grain boundary diffusion of Cl along the Σ5 (310)[001] symmetric tilt grain boundary in fcc Cu by RPBE (remark: the same calculation in r2SCAN missed its lab check) → excess energy of Cl on a substitutional site over the most favorable Cl configuration there 0.10 eV, substitutional chlorine–copper vacancy pair energy relative to the most stable chlorine state there 0.00 eV, relative stability of the Cl interstitial/interstitialcy (energy above the lowest-energy Cl state there) 0.38 eV